Computed values

Crystal, Symmetry, Case, Theory, Substitution energy [eV]
CHfTeZr, P-3m1, "tantalum substituting for hafnium (Ta_{Hf}), 1 in 8", PET-MAD-S 1.6 (machine-learned potential), 1.16